Simulation summary

| crystal | space group | case | method | result |
|---|---|---|---|---|
| CrB-type nickel monoboride | - | substitutional C on the B site (C_{B}), dopant: C, 12.5% | r2SCAN | lattice constant a 3.022 Å; unit-cell edge length b 7.238 Å; unit-cell parameter c 2.906 Å; average of the 2 shortest interatomic distances from the doping site 1.586 Å; relative change in volume per atom 0.569 % |
| orthorhombic Sr2Au4AgZn3 | C222 | - | r2SCAN | lattice constant a 6.546 Å; unit-cell edge length b 6.570 Å; unit-cell parameter c 10.14 Å |
| Mg5In | C2/m | Zn substituting for Mg (site 3 of 3), 1 in 45 | r2SCAN | lattice constant a 13.22 Å; unit-cell edge length b 4.482 Å; unit-cell parameter c 4.500 Å; average of the 12 shortest interatomic distances from the doping site 3.106 Å; relative change in volume per atom -0.807 % |
| 4H-zinc monosulfide | - | substitutional Sb on the Zn site (Sb_{Zn}) (site 2 of 2), dopant: Sb, 6.25% | r2SCAN | lattice constant a 3.824 Å; unit-cell parameter c 12.75 Å; average of the 4 shortest interatomic distances from the doping site 2.694 Å; relative change in volume per atom 3.196 % |
| IrGe4 | P3121 | Cd substituting for Ge (site 2 of 3), 1 in 24 | r2SCAN | lattice constant a 6.249 Å; unit-cell parameter c 7.852 Å; average of the 4 shortest interatomic distances from the doping site 2.737 Å; relative change in volume per atom 1.270 % |
| LaBrI2 | Cmcm | - | HSE06+D3 | lattice constant a 4.345 Å; unit-cell edge length b 14.16 Å; unit-cell parameter c 9.942 Å; crystallographic density D_x 5.134 g/cc; average distance from each atom to its closest neighbor 3.125 Å; mean interlayer distance 7.079 Å |
| orthorhombic PbTi2SnO6 | Amm2 | - | HSE06 | lattice constant a 3.795 Å; unit-cell edge length b 7.562 Å; unit-cell parameter c 9.531 Å |
| rhombohedral Hf2Ta3Nb2C7 | R-3m | substitutional Mn on the Nb site (Mn_{Nb}), dopant: Mn, 16.7% | r2SCAN | lattice constant a 3.186 Å; unit-cell parameter c 54.61 Å; average of the 6 shortest interatomic distances from the doping site 2.197 Å; relative change in volume per atom -0.631 % |